* Pt3NiGe2Si2 (space group Pm), +3% shear strain between [010] and [100]: DFT (r2SCAN) density of states within about 0.2 eV of the Fermi energy 0.265 states/eV per atom
* Mg7Mn (space group #225), on the lattice of Mg7Ti: DFT (PBEsol) density of states within about 0.2 eV of the Fermi energy 0.690 states/eV per atom, spin polarization near the Fermi level -37.79 %, largest atomic spin magnetic moment 3.651 μ_B
* CuAl4 (space group C2/m), at 10 GPa: DFT-LDA density of states within about 0.2 eV of the Fermi energy 0.341 states/eV per atom
* TaTiSi2 (space group #166), -2% biaxial strain in the (0001) plane: DFT (PBEsol) density of states within about 0.2 eV of the Fermi energy 0.562 states/eV per atom, mean Fermi velocity ⟨vF⟩ 4.206 10⁵ m/s, strain-induced change in total energy 3.782 meV/atom, ⟨σ∥⟩ (tension positive) -2.159 GPa